Computed values

Crystal & Theory & Remark & Decadic logarithm of the maximum rate coefficient in s⁻¹ at 300 °C in 100 Pa of N2 \\
\hline
gas-phase reaction CH2C(OH)CHCO → CH2C(CH)OH + CO & a collision-limit estimate on r2SCAN-D4//PBE0-D3(BJ) with Lindemann falloff & not checked against measurements; a species has a lower, rearranged form; the products need a change of spin & -8.2 \\